- orthorhombic Mn2La3N5 in Immm: HSE12s (remark: not the ground state) magnetic moment 0.80 μB per atom
- tetragonal zirconium silicon telluride in P4/nmm, isolated sheet, 2-layer slab: SevenNet-l3i5+D3(BJ) (machine-learned potential) cleavage energy 0.90 J/m²
- (311) fluorite-type platinum dialuminide surface, 3.6 Å thick film: DFT (r2SCAN) mean distance to the nearest neighbour 2.404 Å, distance between the film's outermost nuclei 2.492 Å, shortest distance between two atoms 2.387 Å
- monoclinic La6SiP2S3 in C2/m, neutral silicon-on-phosphorus antisite, relative to the pure elements, supercell of 36 atoms: vdW-DF3-opt2 (remark: doubtful: it includes the strain energy of another functional's geometry) formation energy 2.11 eV
- Ge7SSe3Te3 in Cm, As substituting for Te (site 2 of 3), 1 in 12: DFT (r2SCAN) lattice constant a 7.733 Å, lattice constant b 3.975 Å, lattice constant c 23.09 Å, mean distance from the doped site to its 6 nearest neighbours 2.845 Å, change in volume per atom -1.230 %
- Hf2Co6B in P4/mmm, neutral Hf-on-Co antisite (13-fold site), 36-atom cell, from the pure elements: DFT (PBEsol) formation energy 0.42 eV
- PbGaBO4 in Pnma, neutral B vacancy, 28-atom cell: N12-SX calculated widest gap near the Fermi level 1.568 eV, calculated gap between filled and empty levels 1.419 eV, net spin moment of the cell 3 μB, largest spin moment on one atom 0.790 μB
- trigonal Sn6CuAu2Ni3 in P-3m1: PET-OMat-S (machine-learned potential) bulk modulus 92 GPa
- (10-10) rhombohedral GaNiRh2Sc4 surface in R-3m, 6.5 Å thick film: HSEsol (remark: doubtful: it includes the strain energy of another functional's geometry) surface energy 1.73 J/m²
- CaNi4O8 in R-3m, N substituting for O (site 1 of 2), 1 in 16: r2SCAN+rVV10 (remark: doubtful: it includes the strain energy of another functional's geometry) substitution energy 3.11 eV
- PtZnC4N4 in P42/mcm, P substituting for C, 1 in 16: hybrid DFT (HSE06) calculated widest gap near the Fermi level 3.297 eV, calculated gap between filled and empty levels 1.459 eV, net spin moment of the cell 1 μB, largest spin moment on one atom 0.204 μB
- Sc2Zr2Ag in I4/mmm, (110) surface, 9.0 Å film: DFT (r2SCAN) work function 3.37 eV
- monoclinic In4S3Se3 in Cm, neutral vacant indium site (site 1 of 4), relative to the pure elements, supercell of 30 atoms: DFT (r2SCAN) formation energy 4.01 eV
- trigonal Zn6Cd2S5Se3 in P3m1: hybrid DFT (HSE06) calculated widest gap near the Fermi level 1.869 eV, calculated gap between filled and empty levels 1.869 eV
- rhombohedral Fe9Nb2Zr in R-3m, neutral interstitial nitrogen atom, relative to the pure elements, supercell of 36 atoms: DFT (PBEsol) formation energy -0.25 eV
- AgTaF6 in P42/mcm, Br substituting for F (site 1 of 2), 1 in 24: SCAN calculated widest gap near the Fermi level 3.214 eV, calculated gap between filled and empty levels 3.214 eV
- Bi2Sb2S3Se3, tin replacing antimony (6-fold site) in a sheet, on 1 of 12 sublattice sites: HSE12s net spin moment of the cell 1 μB, largest spin moment on one atom 0.225 μB
- tetragonal PtCo in P4/nmm: HLE17 magnetic moment 1.10 μB per atom; vs measured: PtCo (CuAu type, P4/mmm): saturation moment per atom = 1 μB (0 K, ordered state)
- TaNbGe in Pnma: hybrid DFT (HSE06) (remark: doubtful: it includes the strain energy of another functional's geometry) formation energy -0.54 eV per atom
- trigonal Al2GaInN4 in P3m1: DFT (r2SCAN) lattice constant a 3.224 Å, lattice constant c 21.12 Å
- trigonal Pt3TeSSe4 in P3, neutral tellurium-on-selenium antisite (site 2 of 2), 27-atom supercell: hybrid DFT (HSE06) density of states within about 0.4 eV of the Fermi level 0.129 states/eV per atom
- MgTaRh2 in P4/mmm, (110) surface, 8.6 Å film: PBEsol+SOC work function 4.50 eV
- BaAuNiSn2 in P4/nmm: DFT (PBEsol) volume 23.1 Å³ per atom
- TaRh3, (111) film, about 11 Å thick, with Co for the outermost Rh: hybrid DFT (HSE06) calculated band gap 0.00 eV
- (11-20) trigonal VMnTlCl6 surface in P312, 6.3 Å thick film: DFT (r2SCAN) ionization energy 6.43 eV
- orthorhombic NiMg2O4 in Imma: DFT (PBEsol) calculated gap between filled and empty levels 0.112 eV
- rhombohedral Ni3Fe5 in R3m, molybdenum replacing iron (site 2 of 5), 5% Mo substitution: BEEF-vdW (remark: doubtful) density of states within about 0.4 eV of the Fermi level 1.115 states/eV per atom, spin polarisation near the Fermi level -51.29 %, net spin moment of the cell 53.61 μB, largest spin moment on one atom 2.595 μB
- orthorhombic ytterbium(II) bromide in Pbcn, lutetium replacing ytterbium, on 1 of 8 sublattice sites: SCAN (remark: doubtful: a missing or small moment may come from starting with too little spin, or none; 4f levels left out) calculated widest gap near the Fermi level 4.971 eV, calculated gap between filled and empty levels 0.000 eV
- cubic AuCo4Ti in F-43m, platinum replacing gold, on 1 of 4 sublattice sites: PET-OMat-S (machine-learned potential) substitution energy -0.76 eV
- cubic Ir2Pu in Fd-3m, tungsten replacing plutonium, on 1 of 8 sublattice sites: DFT (r2SCAN) (remark: doubtful: it includes the strain energy of another functional's geometry) substitution energy 3.92 eV
- (11-20) hexagonal Pt2SrSi surface in P6222, 7.2 Å thick film: HSE12s density of states within about 0.2 eV of the Fermi level 0.447 states/eV per atom
- triclinic Zr4Hf3CN6 in P1, boron replacing nitrogen (site 1 of 6), on 1 of 12 sublattice sites: hybrid DFT (HSE06) substitution energy 1.73 eV